DFT results

Zr8C2N (space group C2/m); r2SCAN meta-GGA; formation energy per atom -0.7 eV per atom
NiScSi(001) slab (space group Pnma), outermost layer Sc, subsurface Si; r2SCAN meta-GGA; WF 3.1 eV
ordered BeGe0.5Si0.5As2(110) slab (space group I-4), outermost layer As, subsurface BeSi, from the bulk band edges; r2SCAN meta-GGA; ionization energy 5.3 eV
CrInBr6 (space group C2); r2SCAN+U+rVV10; formation energy per atom -1.0 eV per atom